DFT results

In-Ga-Zn oxide (amorphous, 2:1:3 metal atomic ratio), In atom (bonded to 6 O at 2.14 to 2.27 Å), pristine, quenched model 4
functional: r2SCAN with semicore states
remark: such values missed their lab check, which had only other elements; a learned potential made the glass
¹¹⁵In quadrupolar coupling constant C_Q: -112 MHz

a-InZnO (In:Zn = 1:5), In atom (bonded to 4 O; to 5 O without the defect; 2.42 Å from the defect) at an O vacancy (charge +2; the missing O was bonded to 2 In and 2 Zn; nearest metals In at 2.4 Å, In at 2.5 Å, Zn at 2.6 Å, Zn at 2.6 Å and Zn at 3.4 Å)
functional: LAK on r2SCAN geometries
remark: such values missed their lab check, which had only other elements; a learned potential made the glass
¹¹⁵In quadrupolar coupling constant C_Q: -286 MHz

In-Ga-Zn oxide (amorphous, 3:1:1 metal atomic ratio), In atom (bonded to 6 O; to 5 O without the defect; 3.71 Å from the defect) at an O vacancy holding one H (charge -1; as H on metal; the missing O was bonded to 2 In and 2 Zn; nearest metals Zn at 1.7 Å, In at 1.9 Å, Zn at 2.2 Å, In at 2.4 Å and Zn at 3.3 Å)
functional: DFT (r2SCAN)
remark: such values missed their lab check, which had only other elements; a learned potential made the glass; it may ionize in a larger cell; metals trap two of the electrons, and in HSE06 such forms are almost never as stable as charge +1
¹¹⁵In quadrupolar coupling constant C_Q: 314 MHz
asymmetry parameter η of the electric field gradient tensor: 0.51

a-InGaO (In:Ga = 2:1), In atom (bonded to 6 O; 3.84 Å from the defect) at interstitial H (charge -1; as a hydroxyl; nearest metals In at 2.6 Å, In at 2.8 Å, In at 2.8 Å, In at 2.8 Å and Ga at 2.8 Å)
functional: HSE06 on r2SCAN geometries
remark: such values missed their lab check, which had only other elements; a learned potential made the glass; metals trap two of the electrons, and in HSE06 such forms are almost never as stable as charge +1; includes a lasting rearrangement of the glass
¹¹⁵In quadrupolar coupling constant C_Q: -297 MHz